DFT results

Compound & Space group & Functional & Result \\
\hline
BaRu2P2 & I4/mmm & r²SCAN & mean Bader basin volume (Ba) 25.9 Å³; mean Bader basin volume (Ru) 17.1 Å³; mean Bader basin volume (P) 19.8 Å³ \\
Hf3Cu6Ga5 & Immm & r²SCAN & mean Bader basin volume (Hf) 14.7 Å³; mean Bader basin volume (Cu) 13.9 Å³; mean Bader basin volume (Ga) 15.8 Å³ \\
C30H16CuN6O2 & P-1 & r2SCAN+rVV10 & mean Bader basin volume (Cu) 13.6 Å³; mean Bader basin volume (C) 9.6 Å³; mean Bader basin volume (O) 16.2 Å³; mean Bader basin volume (N) 19.4 Å³; mean Bader basin volume (H) 6.1 Å³ \\
MgPdPtAu & Pmmm & r²SCAN & mean Bader basin volume (Mg) 5.3 Å³; mean Bader basin volume (Pd) 17.5 Å³; mean Bader basin volume (Pt) 20.7 Å³; mean Bader basin volume (Au) 19.7 Å³ \\
C8H7N3 & P21/c & r2SCAN+rVV10 & mean Bader basin volume (C) 9.5 Å³; mean Bader basin volume (H) 5.2 Å³; mean Bader basin volume (N) 16.9 Å³ \\
HfW2Fe9 & R-3m & r²SCAN & mean Bader basin volume (Hf) 13.8 Å³; mean Bader basin volume (W) 17.0 Å³; mean Bader basin volume (Fe) 12.2 Å³ \\
Na2CeSnCl8 & P2/m & r2SCAN+rVV10 & mean Bader basin volume (Na) 9.2 Å³; mean Bader basin volume (Ce) 19.6 Å³; mean Bader basin volume (Sn) 18.0 Å³; mean Bader basin volume (Cl) 33.9 Å³ \\
Zr2Mn2Sn & Cmmm & r²SCAN & mean Bader basin volume (Zr) 17.0 Å³; mean Bader basin volume (Mn) 17.9 Å³; mean Bader basin volume (Sn) 27.2 Å³ \\
TmLuCu2O2Se2 & P4mm & r²SCAN & mean Bader basin volume (Tm) 13.3 Å³; mean Bader basin volume (Lu) 12.9 Å³; mean Bader basin volume (Cu) 12.9 Å³; mean Bader basin volume (O) 11.8 Å³; mean Bader basin volume (Se) 25.4 Å³ \\
MnFe5Pt6 & Cmmm & r²SCAN & mean Bader basin volume (Mn) 9.9 Å³; mean Bader basin volume (Fe) 10.0 Å³; mean Bader basin volume (Pt) 18.1 Å³ \\
Pr2BC & C2/m & r2SCAN+rVV10 & mean Bader basin volume (Pr) 29.7 Å³; mean Bader basin volume (B) 12.8 Å³; mean Bader basin volume (C) 17.6 Å³ \\
C15 YCo2 & - & r²SCAN & mean Bader basin volume (Y) 14.5 Å³; mean Bader basin volume (Co) 15.8 Å³ \\
PtSn2 & Pnnm & r²SCAN & mean Bader basin volume (Pt) 24.7 Å³; mean Bader basin volume (Sn) 23.0 Å³ \\
TaMoZn4 & F-43m & r²SCAN & mean Bader basin volume (Ta) 16.1 Å³; mean Bader basin volume (Mo) 17.6 Å³; mean Bader basin volume (Zn) 12.7 Å³ \\
SrCaMn2O6 & Cmmm & r2SCAN+U & mean Bader basin volume (Sr) 14.2 Å³; mean Bader basin volume (Ca) 11.4 Å³; mean Bader basin volume (Mn) 6.5 Å³; mean Bader basin volume (O) 11.4 Å³ \\
PuB2C & R-3m & r²SCAN & mean Bader basin volume (Pu) 18.0 Å³; mean Bader basin volume (B) 7.5 Å³; mean Bader basin volume (C) 12.9 Å³ \\